DFT results

| Compound | Space group | Case | Theory | Result | experimental value |
|---|---|---|---|---|---|
| ZrV<sub>3</sub>B<sub>4</sub> | Pmm2 | with the lattice vectors of ZrTa<sub>3</sub>B<sub>4</sub> | GGA-PBEsol | N(E) within ~0.2 eV of E<sub>F</sub> 0.441 states/eV per atom | - |
| Au2CdSiSe2Te2 | C2 | - | GGA-PBEsol | lowest optical phonon frequency at Γ (imaginary shown as negative) 27.13 cm-1 | - |
| ordered Zr<sub>0.5</sub>Ti<sub>0.5</sub>Br<sub>4</sub> | P2 | with the lattice vectors of HfZrBr<sub>8</sub> | MACE-MPA-0+D3(BJ) (machine-learned potential) | lowest optical phonon frequency at Γ (imaginary shown as negative) 27.72 cm-1 | - |
| SiC (silicon carbide) | I2<sub>1</sub>2<sub>1</sub>2<sub>1</sub> | - | r²SCAN | bulk modulus B<sub>0</sub> 190 GPa | SiC (β (3C), F-43m): bulk modulus = 225 GPa (298 K, from elastic constants) |
| B<sub>4</sub>Al<sub>2</sub>N<sub>3</sub>P<sub>3</sub> | C222 | - | GGA-PBEsol | average volume per atom 10.4 Å^3/atom | - |
| Mg<sub>2</sub>Ga<sub>3</sub>AlO<sub>8</sub> | R3m | (0001) biaxial strain, ε = -0.75% | PET-OMAD-S (machine-learned potential) | average volume per atom 10.0 Å^3/atom | - |
| NbW | Fd-3m | - | HSEsol | N(E) within ~0.2 eV of E<sub>F</sub> 0.633 states/eV per atom; ⟨v<sub>F</sub>⟩ 7.660 10⁵ m/s | - |
| BeAl<sub>2</sub>Te<sub>4</sub> | I-4 | - | r²SCAN | unit-cell parameter a 5.883 angstrom; cell length c 11.81 angstrom; calculated density 4.659 g/cm3; average nearest-neighbour interatomic distance 2.528 angstrom | - |